Task: estimate the r2SCAN+rVV10 result for the calcium yttrium antimonide Ca₃YSb₂ in Immm.
Answer: elastic constant (C11) 78.8 GPa, elastic constant (C12) 21.7 GPa, elastic constant (C13) 23.9 GPa, elastic constant (C22) 72.2 GPa, elastic constant (C23) 20.9 GPa and elastic constant (C33) 113 GPa

Q: What does r2SCAN+rVV10 give for PdSbTe4 in P2/m?
A: The elastic constant (C11) is 49.7 GPa, the elastic constant (C12) is 36.4 GPa, the elastic constant (C13) is 51.3 GPa, the elastic constant (C22) is 98.3 GPa, the elastic constant (C23) is 35.3 GPa and the elastic constant (C33) is 90.8 GPa.

Q: What does r2SCAN+U give for kieserite-type NiSeO₄·H₂O?
A: The elastic constant (C44) is 30.7 GPa, the elastic constant (C55) is 41.1 GPa, the elastic constant (C66) is 20.2 GPa, the elastic constant (C15) is 24.9 GPa, the elastic constant (C25) is 9.7 GPa and the elastic constant (C35) is 11.4 GPa.

Q: What does r2SCAN+rVV10 give for the aluminum telluride Al₂Te₅ in C2/m?
A: The elastic constant (C11) is 24.9 GPa, the elastic constant (C12) is 9.4 GPa, the elastic constant (C13) is 9.8 GPa, the elastic constant (C22) is 71.1 GPa, the elastic constant (C23) is 14.6 GPa and the elastic constant (C33) is 33.0 GPa.

Task: estimate the r2SCAN result for intermetallic SrMg₂Ga in Cmcm.
Answer: elastic constant (C44) 18.4 GPa, elastic constant (C55) 43.2 GPa and elastic constant (C66) 29.3 GPa

Task: estimate the r2SCAN result for the strontium platinum arsenide Sr₂Pt₄As₃ in I-4m2.
Answer: elastic constant (C11) 159 GPa, elastic constant (C12) 74.5 GPa, elastic constant (C13) 88.0 GPa, elastic constant (C33) 186 GPa, elastic constant (C44) 36.5 GPa and elastic constant (C66) 4.4 GPa

Task: estimate the r2SCAN result for ordered Mg₀.₂Zn₀.₈ in Cmcm.
Answer: elastic constant (C44) 17.2 GPa, elastic constant (C55) 18.7 GPa and elastic constant (C66) 35.0 GPa

Task: estimate the r2SCAN result for intermetallic MgPd₄In in Cmmm.
Answer: elastic constant (C44) 78.5 GPa, elastic constant (C55) 24.1 GPa and elastic constant (C66) 80.2 GPa

Q: What does r2SCAN give for the scandium zirconium tin carbide ScZrSnC in P6₃mc?
A: The elastic constant (C11) is 237 GPa, the elastic constant (C12) is 62.7 GPa, the elastic constant (C13) is 58.6 GPa, the elastic constant (C33) is 224 GPa and the elastic constant (C44) is 72.8 GPa.

Q: What does r2SCAN+U give for the chromium vanadium oxide CrVO₃ in P1?
A: The elastic constant (C45) is -1.3 GPa, the elastic constant (C46) is -3.0 GPa and the elastic constant (C56) is 2.6 GPa.

Q: What does r2SCAN give for RbGa₃Se₂O₆F₆ in P6₃mc?
A: The elastic constant (C11) is 124 GPa, the elastic constant (C12) is 33.5 GPa, the elastic constant (C13) is 14.6 GPa, the elastic constant (C33) is 41.6 GPa and the elastic constant (C44) is 14.1 GPa.

Q: What does r2SCAN give for intermetallic SrMgPdAg in R3m?
A: The elastic constant (C11) is 88.8 GPa, the elastic constant (C12) is 35.5 GPa, the elastic constant (C13) is 24.1 GPa, the elastic constant (C33) is 57.2 GPa, the elastic constant (C44) is 19.0 GPa and the elastic constant (C14) is -0.6 GPa.

Q: What does r2SCAN give for ZrTiNb4 in P2/m?
A: The elastic constant (C11) is 189 GPa, the elastic constant (C12) is 122 GPa, the elastic constant (C13) is 109 GPa, the elastic constant (C22) is 179 GPa, the elastic constant (C23) is 107 GPa and the elastic constant (C33) is 194 GPa.

Q: What does r2SCAN give for intermetallic Sc₄Mg₃Ni in P4/mmm?
A: The elastic constant (C11) is 109 GPa, the elastic constant (C12) is 25.4 GPa, the elastic constant (C13) is 49.4 GPa, the elastic constant (C33) is 66.1 GPa, the elastic constant (C44) is 51.2 GPa and the elastic constant (C66) is 21.4 GPa.

Q: What does r2SCAN+rVV10 give for C₁₀H₈N₂S in P-1?
A: The elastic constant (C24) is -1.9 GPa, the elastic constant (C25) is -1.8 GPa, the elastic constant (C26) is 1.1 GPa, the elastic constant (C34) is -2.6 GPa, the elastic constant (C35) is 3.1 GPa and the elastic constant (C36) is 0.4 GPa.

Task: estimate the r2SCAN+rVV10 result for C3H5NO3 in P21/c.
Answer: elastic constant (C44) 10.6 GPa, elastic constant (C55) 4.3 GPa, elastic constant (C66) 6.6 GPa, elastic constant (C15) -0.4 GPa, elastic constant (C25) 0.6 GPa and elastic constant (C35) -0.2 GPa